SnGe7Si4 [P3m1] was studied in HISS, where its calculated lowest direct bandgap equals 0.550 eV and its direction-averaged hole mass m_h (harmonic mean) equals 0.179 m_e.
Within HSE06, C40 CrSi₂ [P6₂22] (uniaxial ε_[112̄0] = +4.5%, ε_⊥ = 0) is found to have an average nearest-neighbor distance of 2.446 angstrom, a minimum first-shell distance around Si of 2.433 angstrom and a longest center-to-vertex distance in the Si coordination polyhedron of 2.610 angstrom.
PtNi₂Ga₃ [P4/mmm] was studied in r2SCAN, where its average volume per atom equals 12.9 Å³/atom.
Within HSE06, BaLa [P-3m1] (on the lattice of BaSr) (remark: doubtful) is found to have a mean carrier speed at the Fermi energy of 1.823 10⁵ m/s.